RPBE on rescaled rev-vdW-DF2 geometries run on Al_Si defect 2.8 Å beneath the Si/Ti-terminated (131) surface of C54 TiSi2, axes a < b < c (remark: the same calculation in rev-vdW-DF2 missed its lab check on pure metals) finished: formation energy of substitutional Al on the Si site (referenced to the elemental solids) = 0.38 eV, energy change on moving the impurity to this site from an equivalent site 4.6 Å below the surface = -0.01 eV
r2SCAN+rVV10 on rescaled rev-vdW-DF2 geometries run on substitutional P at a site 3.7 Å below the Rh(100) surface (remark: the same calculation in rev-vdW-DF2 missed its lab check on pure metals) finished: substitution energy of P for Rh (P referenced to gas-phase PH3 minus 3/2 H2, Rh to solid Rh) = -0.24 eV
r2SCAN+rVV10 on rescaled rev-vdW-DF2 geometries run on As in place of one Si atom 5.0 Å below the Ni/Si-terminated NiSi(010) surface, axes b < a < c (remark: the same calculation in rev-vdW-DF2 missed its lab check on pure metals) finished: substitution energy of As for Si (As referenced to gas-phase AsH3 minus 3/2 H2, Si to solid Si) = 0.06 eV
RPBE on rescaled rev-vdW-DF2 geometries run on substitutional Cu at a site 3.8 Å below the Ir(100) surface (remark: the same calculation in rev-vdW-DF2 missed its lab check on pure metals; the real surface reconstructs, unlike this one) finished: formation energy of substitutional Cu on the Ir site (referenced to the elemental solids) = 0.46 eV
BEEF-vdW on rescaled rev-vdW-DF2 geometries run on substitutional Ni at a lattice site 0.8 Å below the stepped Ru(10-15) surface (remark: the same calculation in rev-vdW-DF2 missed its lab check on pure metals) finished: E_sub (Ni replacing Ru, vs. solid Ru and FM solid Ni) = 0.01 eV, energy change on moving the impurity to this site from an equivalent site 3.9 Å below the surface = -0.35 eV
r2SCAN+rVV10 on rescaled rev-vdW-DF2 geometries run on Mo in place of one Si atom 4.5 Å below the Si-terminated hexagonal MoSi2(10-11) surface (remark: the same calculation in rev-vdW-DF2 missed its lab check on pure metals) finished: formation energy of substitutional Mo on the Si site (referenced to the elemental solids) = 2.44 eV
r2SCAN+rVV10 on rescaled rev-vdW-DF2 geometries run on Si in place of one Mo atom in the top plane of the Mo(100) surface (remark: the same calculation in rev-vdW-DF2 missed its lab check on pure metals) finished: formation energy of substitutional Si on the Mo site (referenced to the elemental solids) = -1.69 eV, energy change on moving the impurity to this site from an equivalent site 4.6 Å below the surface = -1.59 eV
r2SCAN+rVV10 on rescaled rev-vdW-DF2 geometries run on Hf substituting for one Nb atom at a depth of 1.2 Å in Si-terminated NbSi2(10-12) (remark: the same calculation in rev-vdW-DF2 missed its lab check on pure metals) finished: formation energy of substitutional Hf on the Nb site (referenced to the elemental solids) = -0.01 eV, energy change on moving the impurity to this site from an equivalent site 4.1 Å below the surface = -0.32 eV